Calculated properties

crystal; symmetry; method; result
monoclinic Rb₃Nd₂SmO₆; C2/m; DFT-r2SCAN; "conduction-band density-of-states effective mass 1.3 m₀; conduction-band effective DOS at room temperature 3.9e+19 cm⁻³; energy distance from the lowest conduction band to the next 0.74 eV; hole effective mass mp* 3.0 m₀; m*_DOS,h 9.2 m₀; effective density of states for holes at room temperature 7e+20 cm⁻³"
antipolar orthorhombic HfO₂; -; DFT-r2SCAN; "conduction-band density-of-states effective mass 3.6 m₀; conduction-band effective DOS at room temperature 1.7e+20 cm⁻³; energy distance from the lowest conduction band to the next 0.05 eV; hole effective mass mp* 3.1 m₀; m*_DOS,h 5.3 m₀; effective density of states for holes at room temperature 3e+20 cm⁻³"
monoclinic CsCrP₂TeS₆; C2; r²SCAN+rVV10; "conduction-band density-of-states effective mass 6.6 m₀; conduction-band effective DOS at room temperature 4.3e+20 cm⁻³; E(next same-spin CB) − E(lowest CB) 0.02 eV; hole effective mass mp* 2.0 m₀; m*_DOS,h 2.3 m₀; effective density of states for holes at room temperature 8.7e+19 cm⁻³"
triclinic C₁₃H₁₃BrN₂O₃; P1̄; r²SCAN+rVV10; "conduction-band density-of-states effective mass 7.3 m₀; conduction-band effective DOS at room temperature 4.9e+20 cm⁻³; energy distance from the lowest conduction band to the next 0.01 eV; m*_DOS,h 18 m₀; effective density of states for holes at room temperature 1.9e+21 cm⁻³; valence-band separation Ev1 − Ev2 0.04 eV"